First-principles data

At the scalar-relativistic LDA level, an isolated Na⁰–Al⁰ atom pair (lowest state found, head-on (180° c.m. scattering), c.m. energies) (remark: not checked against measurements) shows a distance of closest approach r_0 at E = 1 eV of 2.021 Å, a distance of closest approach r_0 at E = 3 eV of 1.753 Å, a distance of closest approach r_0 at E = 10 eV of 1.347 Å, a distance of closest approach r_0 at E = 30 eV of 1.040 Å, a distance of closest approach r_0 at E = 100 eV of 0.784 Å and a distance of closest approach r_0 at E = 300 eV of 0.564 Å.
At the PBEsol on rescaled r²SCAN geometries level, a freestanding 3.04-nm-thick (110)-oriented thin film of AlNi (Pm-3m) (slab of 15 atomic layers, ordered F adlayer (8.6 atoms/nm²) on the top surface) (remark: this method missed its lab check on elements' work functions) shows a WF (avg. of top and bottom faces) of 5.02 eV.
At the harmonic transition-state theory on RPBE//rev-vdW-DF2 level, the reaction CNC(CH3)NCO* → CH3C(N)NC* + CO* on Ir(111) shows a decadic logarithm of the forward rate coefficient in s⁻¹ at 200 °C of 7.9, a decadic logarithm of the forward rate coefficient in s⁻¹ at 300 °C of 9.0, a decadic logarithm of the forward rate coefficient in s⁻¹ at 400 °C of 9.8 and a log10 k_b (s⁻¹ per site, unit coverages) at 300 °C of 4.7.
At the optB88-vdW//r²SCAN+rVV10 level, H2O adsorbed on a full inhibitor layer of pyrrole (bound by pyrrole → C4H4N* + ½ H2; 4.0 per nm²) on clean copper (111) surface (in-plane cell area 1.48 nm²) (remark: r2SCAN+rVV10 missed its lab check on layers' densities and losses; includes a rearrangement of the surface) shows an E_ads of the molecule (negative = bound) of -0.39 eV.
At the rev-vdW-DF2 level, the band of the bend of OH bonded to two Al (the highest in wavenumber of 3 such; 5 modes per cell) at the reacting site before the step O-H* + MoF6 → O-MoF5* + HF on hydroxylated α-Al2O3(0001) (15.3 bridging OH/nm²) (1.4 nm² per periodic cell) (remark: not checked against measurements) shows an integrated IR absorption intensity per cell, polarised along the surface normal of 31 km/mol.
At the ωB97X-D3(BJ) level, the transition state of the gas-phase reaction Si(CH3)2(N(CH3)2)2 + Si(NH2)4 → Si(CH3)2(N(CH3)2)(NHSi(NH2)3) + HN(CH3)2 (singlet path; second reactant: a molecular model of an amino group; surface modeled: silicon nitride) shows a Si···N separation in the bond undergoing cleavage of 1.91 Å, a Si-N Mayer bond order (breaking bond) of 0.72, a H···N separation in the bond undergoing cleavage of 1.57 Å, a H-N Mayer bond order (breaking bond) of 0.25, a d(Si–N) of the forming bond of 2.38 Å and a MBO of the forming Si–N bond of 0.39.
According to optB88-vdW//r²SCAN+rVV10, the reaction N-H* + HfCpCl3 → N-Hf(C5H5)Cl2* + HCl (HfCpCl3 = trichloro(cyclopentadienyl)hafnium) at a full inhibitor layer of acetic acid (bound by AcOH + NH2* → C2H3O2* + NH3; 4.3 per nm²), less one molecule per cell, on a-Si3N4 with an areal density of 4.3 per nm² for NH2 and 4.3 per nm² for NH (in-plane cell area 1.16 nm²) (remark: not checked against measurements; its edge-sharing tetrahedra may be unusually reactive; one patch of a glass that a learned potential made; the slab has a lower form) has an apparent activation energy relative to the separated reactants of 0.10 eV, an energy barrier with respect to the adsorbed state of 1.60 eV, a change in transition-state energy due to the inhibitor (inhibited − uninhibited, most favorable site on each) of 0.76 eV, a reaction energy from the separated reactants to the adsorbed products of 0.08 eV and an overall energy change of reaction from isolated reactants to isolated products of -0.17 eV.
At the ωB97M-V//ωB97X-D3(BJ) level, the gas-phase dissociative ionization e⁻ + nPrSH → CH3CH2CHSH⁺ + H + 2 e⁻ (parent molecule: 1-propanethiol) (remark: not checked against measurements) shows a thermochemical threshold at 0 K of 10.66 eV.
According to r²SCAN+rVV10, CoCp2 adsorbed on bare anatase TiO2(101) (coverage 0.86 × 10¹⁴ cm⁻², molecular state) (remark: the gap nearly closes, so it's sensitive to the cell and method) has an E_def(surface) of 0.21 eV, an energy cost of distorting the adsorbate from its free geometry to its adsorbed geometry of 0.11 eV, an interaction energy between the deformed adsorbate and the deformed surface of -1.49 eV and a dispersion component of the adsorption energy from the nonlocal correlation functional of -0.44 eV.
According to RPBE-D3//r²SCAN+rVV10, PH2(tBu) adsorbed on α-cristobalite SiO2(101) with 4.9 single silanols per nm² (coverage 0.61 × 10¹⁴ cm⁻², molecular state) (remark: the same calculation in r2SCAN+rVV10 missed its lab check) has an E_slab+ads − E_slab − E_ads,free of -0.54 eV.
According to r²SCAN, Ir substituted at the W position in non-crystalline W4N (site average) (remark: a learned potential made the glass) has a QTAIM charge of Ir of -1.14 e, a Bader atomic volume of Ir of 18.9 Å³, a magnetic moment of Ir of 0.0 μB and a nearest-neighbor distance of Ir of 2.38 Å.
At the a collision-limit estimate on ωB97M-V//PBE0-D3(BJ) level, the gas-phase reaction Sb(iBu)3 → Sb(iBu)2 + iBu (remark: not checked against measurements) shows a log₁₀ of the upper-bound high-pressure-limit rate coefficient in s⁻¹ at 200 °C of -5.6, a log₁₀ of the upper-bound high-pressure-limit rate coefficient in s⁻¹ at 300 °C of -0.9 and a log₁₀ of the upper-bound high-pressure-limit rate coefficient in s⁻¹ at 400 °C of 2.3.
At the LC-ωPBE-D3(BJ)/SMD//B3LYP-D4 level, NH2O⁻-mediated Si–N bond breaking in the Si(OH)3-NHSiH3 cluster model of silicon nitride in water (3 added explicit waters, c(etchant) = 1 mol/L, along the associative path) (remark: this method missed its lab check; in ωB97M-V/SMD it lies below a neighboring minimum, so is no barrier from that side) shows a ΔG‡ for Si-N cleavage with H transfer via TS3 measured from the separated reactants at 25 °C of 31.5 kJ mol⁻¹.
At the PBEsol on HSE06 geometries level, the V(O)-V(O) associate in monoclinic HfO2 (net charge -1, electron spin 1/2, host O sites with 4 bonds to Hf averaging 2.20 Å and 4 averaging 2.20 Å, symmetry close to Ci) shows a sum of Hf atomic spin populations of 0.73 electrons and a sum of O atomic spin populations of 0.27 electrons.
According to LDA on rescaled PBEsol geometries, the (5 4 -3)-oriented surface of MoSi2 (C11b structure, unreconstructed, vicinal to (110)) (remark: not checked against measurements) has a surface energy per unit area of 2.68 J m-2.
According to RPBE on rescaled rev-vdW-DF2 geometries, Ti in place of one Sc atom 4.8 Å below the Sc-terminated ScSi(010) surface (axes c < a < b) (remark: the same calculation in rev-vdW-DF2 missed its lab check on pure metals) has a substitutional formation energy E_form (Ti supplied by solid titanium, Sc removed to solid scandium) of 0.42 eV.